First-principles data

[r2SCAN] Bi12NiO20 (space group I23): D_calc = 9.09 g/cm^3, E_compound − E_competing phases = 27 meV/atom, cohesion energy = 3.92 eV per atom, Fermi-level density of states = 0.06 per eV per atom
[r2SCAN] 6H-silicon carbide (space group P63mc): D_calc = 3.22 g/cm^3, E_compound − E_competing phases = -300 meV/atom, cohesion energy = 6.44 eV per atom [experimental value: density 3.22 g/cm³ (6H, ceramic, commercial pressure-densified, proprietary additives), cohesive energy 6.34 eV per atom (6H)]
[r2SCAN] La6Ir2Pt (space group P-31m): D_calc = 7.70 g/cm^3, E_compound − E_competing phases = 33 meV/atom, cohesion energy = 5.56 eV per atom, Fermi-level density of states = 0.75 per eV per atom
[r2SCAN] CuMn2O4 (copper manganite) (space group Imma): D_calc = 5.48 g/cm^3, E_compound − E_competing phases = 13 meV/atom [experimental value: CuMn2O4 (Fd-3m): density 5.01 g/cm³]
[r2SCAN+U] NiTeO3 (space group Pnma): D_calc = 6.63 g/cm^3, E_compound − E_competing phases = 44 meV/atom
[r2SCAN] MgNbFe4 (space group F-43m): D_calc = 6.98 g/cm^3, E_compound − E_competing phases = 41 meV/atom, cohesion energy = 4.44 eV per atom, Fermi-level density of states = 0.33 per eV per atom
[r2SCAN] LaNi2GeAs (space group P4/nmm): D_calc = 7.94 g/cm^3, E_compound − E_competing phases = 37 meV/atom, cohesion energy = 4.85 eV per atom, Fermi-level density of states = 0.48 per eV per atom
[r2SCAN] K4CdV5O15Cl (space group P4): D_calc = 3.01 g/cm^3, E_compound − E_competing phases = -4 meV/atom, cohesion energy = 5.19 eV per atom